Calculated properties

Q: What does r²SCAN give for Mg on the Ni site at the (011) twin boundary in MnP-type NiSi (segregant areal density 1.51 nm^-2) (remark: not checked against measurements)?
A: The energy of segregation from the same kind of site in bulk NiSi to the most stable site (negative if bound) is -0.84 eV.

Task: estimate the LDA on r2SCAN+rVV10 geometries result for a (001)-oriented polar orthorhombic Hf0.5Zr0.5O2 film (space group Pca2_1) between two short-circuited RuAl(110) electrodes (8 cation planes thick, ordered alloy, CsCl-type RuAl strained to fit the film, abrupt single-domain model, polarization counted from cubic fluorite, with 1/2 O removed for each outermost cation at its top interface) (remark: not checked against measurements).
Answer: shift in the average of the top and bottom electron barriers on switching the polarization from down to up 0.05 eV and Eup − E_down per unit area 0.11 J m⁻²

Task: estimate the HSE06 result for missing O atom with H added, near the boundary of amorphous HfO2 on amorphous InGaZnO4 (6.3 Å from interface 1 on the amorphous InGaZnO4 side) (remark: one site in one model; the passivant doesn't stay bonded at the defect; its depth differs with its charge).
Answer: net magnetic moment (spin only) in charge state +1 0.00 Bohr magnetons, d_min of the H atom (bond to O, q = +1) 1.033 Å and q_IAO(H), charge state +1 0.37 e

Task: estimate the binary-encounter-Bethe (BEB) theory on Hartree-Fock orbitals with an ωB97M-V threshold result for gaseous IrCp(CO)(NCMe) (name: (acetonitrile)(carbonyl)(cyclopentadienyl)iridium) (remark: not checked against measurements).
Answer: maximum total ionisation cross section by electron impact 24.5 Å² and electron ionization (EI) cross-section peak energy 79 eV

Task: estimate the HISS result for an O vacancy in amorphous In2O3 (in cells of 150 atoms) (over 16 sampled electron-trap-capable sites, EC − EF = 0 eV) (remark: a learned potential made the glass; not checked against measurements).
Answer: proportion of sites with equilibrium charge state +2 100 %

Task: estimate the HSE06 result for Tc incorporated on the Si sublattice in low quartz (silicon(IV) oxide) (charge -1, spin 2, about C2 symmetry, nucleus: Si with 4 O at 1.57 to 1.63 Å, 3.29 Å from the atom with the most spin, mean of 2 alike).
Answer: Voronoi spin population of the atom 0.014 electrons, site-projected net spin of s character (PAW sphere) 0.004 electrons, p-projected spin magnetization within the atom's PAW sphere 0.006 electrons and d-projected spin magnetization within the atom's PAW sphere 0.004 electrons

Q: What does DD-PBE0 on HSE06 geometries give for an interstitial Mn atom in germanium-I (at the measured lattice, charge +2, spin 5/2, about Td symmetry, nucleus: Mn with 10 Ge at 2.57 to 2.88 Å, part of the defect and with the most spin) (remark: not checked against measurements)?
A: The CQ(⁵⁵Mn) is 0.00 MHz.

Q: What does RPBE//r2SCAN+rVV10 give for the reaction SiH2Br2(g) → SiH2Br* + Br* (dissociative adsorption; the two halves go to the two atoms of one dimer) at whichever two nearby dimer atoms give the lowest path (bare Si and bare Si) on clean Si(001) 2×1 (cell cross-section 2.36 nm² parallel to the surface) (remark: not checked against measurements)?
A: The reactant adsorption energy (negative if bound) is 0.19 eV.

Task: estimate the RPBE result for interstitial O at the asymmetric 52.2° grain boundary (3 -4 0)/(2 -11 10) (Σ75) in CsCl-type NiAl (site ranked 17 of 141 from the most stable by a learned potential, 0.81 solute atoms per nm²) (remark: not checked against measurements; counted from an added atom in the bulk, though it's lower there on a host's site; may depend on the cell's size).
Answer: segregation energy from an interstitial site in bulk NiAl (negative if bound) -1.18 eV

Q: What does HSE06-D3(BJ)//r2SCAN+rVV10 give for the reaction O-Zr(NEt2)3* + H2O → O-Zr(NEt2)2(OH)* + HNEt2 (co-reactant's ligand exchange; following O-H* + Zr(NEt2)4 → O-Zr(NEt2)3* + HNEt2; the grafted Zr is bonded to two O of the surface) on hydroxylated monoclinic ZrO2(-111) surface bearing 4.5 bridging OH per nm² (calculated in a cell of 1.33 square nanometers) (remark: not checked against measurements; other bonds change too)?
A: The reaction energy from separated reactants to separated products is -0.90 eV and the energy of reaction with all products still adsorbed, relative to the isolated reactants is -0.78 eV.

Task: estimate the r2SCAN with half a core hole result for an O atom (neighbours Ga at 1.80 Å (which has 4 O), In at 2.02 Å (6 O), In at 2.22 Å (7 O)) in amorphous In-Ga oxide (In:Ga = 1:2) (defect-free, quenched sample 7, 1 eV broadening, energy scale calibrated to ZnO's measured peak) (remark: not checked against measurements; a learned potential made the glass).
Answer: peak absorption cross section at the oxygen K edge (1st peak out of 4) 0.89 Mb, O K-edge XANES peak height (absolute cross section, 2nd of 4 peaks) 0.89 Mb, peak absorption cross section σ_peak at the oxygen K edge (3rd peak out of 4) 0.77 Mb and cross section at the 4th of 4 maxima in the O K-edge XANES 0.44 Mb

Task: estimate the ωB97X-D3(BJ) result for the vapor-phase conversion of Pt(CH3)2 into PtH(GeH3)(CH3)2 via GeH4 oxidative addition (remark: a species has a lower, rearranged form; the bond is only partly broken in the product).
Answer: q_Hirshfeld(Pt) in the product 0.25 e